{"formula": "Co2 Hf3 Ru1", "sg": "P-3m1, trigonal", "xc": "PBEsol+DMFT", "largest long-lived d-shell local moment in the paramagnetic state [μ_B]": 0.654, "maximum short-time (τ = 0) d-shell moment [μ_B]": 1.519, "mass enhancement m*/m": 1.788}
{"formula": "FeN (iron mononitride)", "sg": "I4/mmm, tetragonal", "xc": "PBEsol+DMFT", "largest long-lived d-shell local moment in the paramagnetic state [μ_B]": 1.972, "maximum short-time (τ = 0) d-shell moment [μ_B]": 2.516, "mass enhancement m*/m": 4.194}
{"formula": "B1 Sb2 Ti2 Zr4", "sg": "Amm2, orthorhombic", "case": "biaxially strained by -1% in the (100) plane", "xc": "PBEsol+DMFT", "largest long-lived d-shell local moment in the paramagnetic state [μ_B]": 0.077, "maximum short-time (τ = 0) d-shell moment [μ_B]": 1.617, "mass enhancement m*/m": 1.069}
{"formula": "CsCl-type TiRu", "case": "under uniaxial strain of -1% in the [111] direction", "xc": "PBEsol+DMFT", "largest long-lived d-shell local moment in the paramagnetic state [μ_B]": 0.033, "maximum short-time (τ = 0) d-shell moment [μ_B]": 1.556, "mass enhancement m*/m": 1.116}
{"formula": "Co1 Ta1", "sg": "Pm-3m, cubic", "xc": "PBEsol+DMFT", "remark": "not the ground state", "largest long-lived d-shell local moment in the paramagnetic state [μ_B]": 0.824, "maximum short-time (τ = 0) d-shell moment [μ_B]": 1.589, "mass enhancement m*/m": 2.197}
{"formula": "Cr1 Mg2 O6 Sc1", "sg": "C2/m, monoclinic", "xc": "PBEsol+DMFT", "largest long-lived d-shell local moment in the paramagnetic state [μ_B]": 1.032, "maximum short-time (τ = 0) d-shell moment [μ_B]": 1.862, "mass enhancement m*/m": 2.548}
{"formula": "FeCdSi5", "sg": "Ama2", "xc": "PBEsol+DMFT", "largest long-lived d-shell local moment in the paramagnetic state [μ_B]": 0.202, "maximum short-time (τ = 0) d-shell moment [μ_B]": 1.625, "mass enhancement m*/m": 1.151}
{"formula": "Nb1 Ta1", "sg": "P4/mmm, tetragonal", "xc": "PBEsol+DMFT", "largest long-lived d-shell local moment in the paramagnetic state [μ_B]": 0.148, "maximum short-time (τ = 0) d-shell moment [μ_B]": 1.736, "mass enhancement m*/m": 1.060}
{"formula": "Cu7 Rh1", "sg": "P2/m, monoclinic", "xc": "PBEsol+DMFT", "largest long-lived d-shell local moment in the paramagnetic state [μ_B]": 0.145, "maximum short-time (τ = 0) d-shell moment [μ_B]": 1.135, "mass enhancement m*/m": 1.112}
{"formula": "Bi2 O8 Ru1 Ti1", "sg": "Amm2, orthorhombic", "xc": "PBEsol+DMFT", "largest long-lived d-shell local moment in the paramagnetic state [μ_B]": 0.499, "maximum short-time (τ = 0) d-shell moment [μ_B]": 1.753, "mass enhancement m*/m": 1.285}
{"formula": "Au1 Fe1 Y2", "sg": "P4/mmm, tetragonal", "case": "+1.5% equibiaxial strain in (001), other strain components zero", "xc": "PBEsol+DMFT", "largest long-lived d-shell local moment in the paramagnetic state [μ_B]": 1.117, "maximum short-time (τ = 0) d-shell moment [μ_B]": 2.014, "mass enhancement m*/m": 1.942}
{"formula": "C6 Ti5 V1", "sg": "C2/m, monoclinic", "case": "+1.5% equibiaxial strain in (100), other strain components zero", "xc": "PBEsol+DMFT", "largest long-lived d-shell local moment in the paramagnetic state [μ_B]": 0.113, "maximum short-time (τ = 0) d-shell moment [μ_B]": 1.706, "mass enhancement m*/m": 1.093}
{"formula": "Al1 Co1 Ru1 Ta1", "sg": "Pmmm, orthorhombic", "xc": "PBEsol+DMFT", "largest long-lived d-shell local moment in the paramagnetic state [μ_B]": 0.441, "maximum short-time (τ = 0) d-shell moment [μ_B]": 1.453, "mass enhancement m*/m": 1.538}
{"formula": "Ge2 La1 Ru2 Sr1", "sg": "P4mm, tetragonal", "xc": "PBEsol+DMFT", "largest long-lived d-shell local moment in the paramagnetic state [μ_B]": 0.095, "maximum short-time (τ = 0) d-shell moment [μ_B]": 1.459, "mass enhancement m*/m": 1.058}
{"formula": "Fe7 Ge6 Zr4", "sg": "Im-3m, cubic", "case": "biaxially strained by +4.5% in the (001) plane", "xc": "PBEsol+DMFT", "largest long-lived d-shell local moment in the paramagnetic state [μ_B]": 1.388, "maximum short-time (τ = 0) d-shell moment [μ_B]": 2.150, "mass enhancement m*/m": 2.915}
{"formula": "Ag2 Mn1 Sb2 Se6", "sg": "C2/m, monoclinic", "xc": "PBEsol+DMFT", "largest long-lived d-shell local moment in the paramagnetic state [μ_B]": 4.353, "maximum short-time (τ = 0) d-shell moment [μ_B]": 4.416}
{"formula": "Cr1 Ir2 Ni9", "sg": "P4/mmm, tetragonal", "xc": "PBEsol+DMFT", "largest long-lived d-shell local moment in the paramagnetic state [μ_B]": 3.339, "maximum short-time (τ = 0) d-shell moment [μ_B]": 3.642}
{"formula": "Co2 Fe9 Pd1", "sg": "P4/mmm, tetragonal", "xc": "PBEsol+DMFT", "largest long-lived d-shell local moment in the paramagnetic state [μ_B]": 2.208, "maximum short-time (τ = 0) d-shell moment [μ_B]": 2.565}
{"formula": "Cs1 I3 Ti1", "sg": "P63/mmc, hexagonal", "xc": "PBEsol+DMFT", "largest long-lived d-shell local moment in the paramagnetic state [μ_B]": 1.780, "maximum short-time (τ = 0) d-shell moment [μ_B]": 2.052}
{"formula": "Ni3N", "sg": "P6322", "case": "-1% uniaxial strain along [11-20]", "xc": "PBEsol+DMFT", "largest long-lived d-shell local moment in the paramagnetic state [μ_B]": 0.099, "maximum short-time (τ = 0) d-shell moment [μ_B]": 1.073, "mass enhancement m*/m": 1.541}
{"formula": "Au1 Cu1 Pd6", "sg": "P2/m, monoclinic", "xc": "PBEsol+DMFT", "largest long-lived d-shell local moment in the paramagnetic state [μ_B]": 0.117, "maximum short-time (τ = 0) d-shell moment [μ_B]": 0.686, "mass enhancement m*/m": 1.175}
{"formula": "Mg1 Ni4 Zr1", "sg": "F-43m, cubic", "xc": "PBEsol+DMFT", "largest long-lived d-shell local moment in the paramagnetic state [μ_B]": 0.063, "maximum short-time (τ = 0) d-shell moment [μ_B]": 1.003, "mass enhancement m*/m": 1.361}
{"formula": "CrFe3S6", "sg": "R-3", "xc": "PBEsol+DMFT", "largest long-lived d-shell local moment in the paramagnetic state [μ_B]": 1.662, "maximum short-time (τ = 0) d-shell moment [μ_B]": 2.411}
{"formula": "Co2 Mn1 Ni9", "sg": "P4/mmm, tetragonal", "xc": "PBEsol+DMFT", "largest long-lived d-shell local moment in the paramagnetic state [μ_B]": 3.423, "maximum short-time (τ = 0) d-shell moment [μ_B]": 3.611}